Simulation summary

Task: estimate the DFT (PBEsol) result for Hg₂MgSe₃ in #36.
Answer: V/N 27.9 Å³ per atom

Task: estimate the r2SCAN meta-GGA result for AsBiSb₂Y₄ in #65.
Answer: ρ 6.332 g/cm^3, mean nearest-neighbor separation 3.025 Å, a-axis length 8.709 Å, b-axis length 12.28 Å, c lattice constant 4.329 Å and mean bond length at the Sb site for 6-fold coordination 3.072 Å